Calculated properties

Task: estimate the r2SCAN+D3(BJ) result for TaW3S8 (Pmm2) (+1% biaxial strain in the (010) plane).
Answer: density of states within about 0.4 eV of the Fermi level 0.196 states/eV per atom, energy relative to the unstrained cell 3.188 meV/atom and mean in-plane stress, positive in tension 2.889 GPa

Task: estimate the DFT-LDA result for ScB$_{2}$P$_{3}$ (No. 63).
Answer: density of states within about 0.4 eV of the Fermi level 0.274 states/eV per atom

Q: What does vdW-DF-cx give for Mo$_{2}$W$_{5}$C$_{7}$ (No. 8) ([001] axis strained uniaxially by +3.6%)?
A: The density of states within about 0.4 eV of the Fermi level is 0.183 states/eV per atom.

Q: What does r2SCAN meta-GGA give for PtNi4CuAl6 (Pm)?
A: The density of states within about 0.4 eV of the Fermi level is 0.310 states/eV per atom.

Q: What does SCAN give for ZrV4C3 (P63/mmc) (at 5 GPa)?
A: The density of states within about 0.4 eV of the Fermi level is 0.654 states/eV per atom.

Task: estimate the SCAN result for B13C2 (R-3m) (at 8 GPa).
Answer: density of states within about 0.4 eV of the Fermi level 0.220 states/eV per atom

Task: estimate the DFT-LDA result for Sn$_{4}$Si$_{4}$C$_{5}$Ge$_{3}$ (No. 6) (-0.75% biaxial strain parallel to (100)).
Answer: density of states within about 0.4 eV of the Fermi level 0.139 states/eV per atom

Task: estimate the DFT (PBEsol) result for VOF (No. 14) ([001] axis strained uniaxially by +1%).
Answer: density of states within about 0.4 eV of the Fermi level 0.377 states/eV per atom, spin polarisation near the Fermi level 99.56 %, largest spin moment on one atom 1.908 μB, energy relative to the unstrained cell 0.755 meV/atom and uniaxial stress, positive in tension 2.521 GPa

Task: estimate the DFT (PBE) result for NaSnS2 (P4/mmm).
Answer: density of states within about 0.4 eV of the Fermi level 0.279 states/eV per atom

Task: estimate the rev-vdW-DF2 result for Mo$_{2}$NbTaS$_{8}$ (No. 6) ([010] axis strained uniaxially by -1.2%).
Answer: density of states within about 0.4 eV of the Fermi level 0.511 states/eV per atom

Task: estimate the DFT-LDA result for CoRh (No. 227).
Answer: density of states within about 0.4 eV of the Fermi level 1.485 states/eV per atom, spin polarisation near the Fermi level -11.78 % and largest spin moment on one atom 1.574 μB

Q: What does BLYP give for Ru$_{8}$HfSc$_{3}$ (No. 160)?
A: The density of states within about 0.4 eV of the Fermi level is 1.045 states/eV per atom.

Q: What does DFT (PBE) give for Hf3VCN3 (Amm2) (spins ferromagnetic)?
A: The density of states within about 0.4 eV of the Fermi level is 0.363 states/eV per atom, the spin polarisation near the Fermi level is 9.85 % and the largest spin moment on one atom is 0.941 μB.

Q: What does DFT (PBE) give for Mo$_{2}$TiC$_{3}$ (No. 187) (+4.5% biaxial strain parallel to (0001))?
A: The density of states within about 0.4 eV of the Fermi level is 0.469 states/eV per atom, the energy relative to the unstrained cell is 74.91 meV/atom and the mean in-plane stress, positive in tension is 24.14 GPa.

Task: estimate the r2SCAN meta-GGA result for NbTi2MoS8 (P-6m2).
Answer: density of states within about 0.4 eV of the Fermi level 0.333 states/eV per atom

Q: What does DFT (PBE) give for HfTi$_{5}$CN$_{5}$ (No. 156)?
A: The density of states within about 0.4 eV of the Fermi level is 0.367 states/eV per atom.

Q: What does LAK give for InCuSiO$_{4}$ (No. 24)?
A: The density of states within about 0.4 eV of the Fermi level is 0.455 states/eV per atom.

Task: estimate the DFT (PBEsol) result for PbSi$_{3}$Ge$_{4}$ (No. 156) (-4.5% biaxial strain parallel to (0001)).
Answer: density of states within about 0.4 eV of the Fermi level 0.250 states/eV per atom and mean in-plane stress, positive in tension -6.483 GPa

Q: What does PBEsol+SOC give for ordered Ba$_{0.75}$Sr$_{0.25}$Si$_{2}$ (No. 65)?
A: The density of states within about 0.4 eV of the Fermi level is 0.515 states/eV per atom.

Q: What does DFT (PBEsol) give for Al$_{3}$CuNiCo (No. 6) (-0.75% biaxial strain parallel to (010))?
A: The density of states within about 0.4 eV of the Fermi level is 0.423 states/eV per atom, the spin polarisation near the Fermi level is -5.61 %, the largest spin moment on one atom is 0.403 μB, the energy relative to the unstrained cell is 0.735 meV/atom and the mean in-plane stress, positive in tension is -1.289 GPa.

Task: estimate the DFT (PBEsol) result for CoNiSi4 (C2/m) (+3% biaxial strain in the (001) plane) (remark: doubtful: the average over energy may be far from the value at the Fermi level itself, and can even change the other way).
Answer: density of states within about 0.4 eV of the Fermi level 0.198 states/eV per atom

Q: What does PBE+D3(BJ) give for WMoTe4 (P21/m)?
A: The density of states within about 0.4 eV of the Fermi level is 0.331 states/eV per atom.

Q: What does rev-vdW-DF2 give for Sn$_{2}$W$_{2}$Se$_{7}$Te (No. 156)?
A: The density of states within about 0.4 eV of the Fermi level is 0.305 states/eV per atom.

Task: estimate the DFT-LDA result for ordered W$_{0.5}$Mo$_{0.5}$S$_{2}$ (No. 6).
Answer: density of states within about 0.4 eV of the Fermi level 0.307 states/eV per atom